First-principles data

compound & space group & case & theory & result \\
\hline
InSiS3 & C2/m & sheet, 1 layer & r2SCAN+D3(BJ) & formation enthalpy -0.70 eV per atom \\
La4PtSeS2 & P2/m & neutral S vacancy (site 1 of 2), 32-atom cell & HSE06 & density of electronic states g(E) within roughly 0.4 eV on either side of the Fermi level 0.560 states/eV per atom \\
pyrite-type SiN2 & - & Co dopant on a Si site (Co_Si), 1 in 16 & r2SCAN+rVV10 & ΔE_sub 3.17 eV \\
YAgSe2 (11-20) & P-3m1 & 12.1 Å film & MACE-MPA-0+D3(BJ) (machine-learned potential) & γ_surf 0.92 J/m² \\